{"compound": "orthorhombic cesium peroxide", "space_group": "#71", "system": "+3% [001] uniaxial strain, lateral dimensions fixed", "method": "HSE06@PBE", "calculated minimum direct band gap [eV]": 3.442}
{"compound": "monoclinic ordered CdTe0.5Se0.5", "space_group": "#8", "system": "[010] axis strained uniaxially by +1.5%", "method": "DFT-PBE", "calculated minimum direct band gap [eV]": 0.423}
{"compound": "orthorhombic HfSn3O8", "space_group": "#42", "system": "at a pressure of 3 GPa", "method": "HSE06@PBE", "calculated minimum direct band gap [eV]": 4.595}
{"compound": "tungsten disulfide", "system": "isolated sheet, +3% equibiaxial in-plane strain", "method": "GFN1-xTB (tight binding)", "calculated minimum direct band gap [eV]": 1.695}